DFT results

With r²SCAN, we obtain for monoclinic BiMgZnO₂(AsO₄) (P2₁/m) an electronic permittivity by r2SCAN of 3.74.